First-principles data

At the r²SCAN+rVV10 level, a B atom (in BH2; bonded to 2 H, and to 3 Ru of the surface) of the adsorbed product of the step BH3 → BH2* + H* on bare Ru(0001) surface (θ = 0.99 nm⁻²) (remark: the product may have lower forms) shows a boron–hydrogen bond length of 1.32 angstrom, a shortest adsorbate–surface B–Ru distance of 2.06 angstrom, a maximum bond length r_max(B–Ru_surf) of 2.09 angstrom and a height relative to the topmost heavy atom of the surface before adsorption of 1.3 angstrom.

According to r²SCAN+rVV10, a B atom (in B2H4; bonded to 2 H and B, and to O and Ir of the surface) of reacted B2H6 (split into B2H4 (on Ir and O) and 2 × H (on Ir)) on p(2×2)-O/Ir(111) (0.25 ML, fcc hollow) (θ = 0.98 nm⁻²) (remark: other products may be lower) has a boron–hydrogen bond length of 1.40 angstrom, a d(B–B) of 1.78 angstrom, a boron–oxygen bond distance to the surface of 1.35 angstrom, a boron–iridium bond distance to the surface of 2.17 angstrom and a height relative to the topmost heavy atom of the surface before adsorption of 0.8 angstrom.

At the r²SCAN+rVV10 level, a B atom (bonded to 3 H, and to 3 Cu of the surface) of intact adsorbed BH3 on bare Cu(111) surface (θ = 1.14 nm⁻²) shows a boron–hydrogen bond length of 1.24 angstrom, a boron–copper bond distance to the surface of 2.11 angstrom and a height relative to the topmost heavy atom of the surface before adsorption of 1.6 angstrom.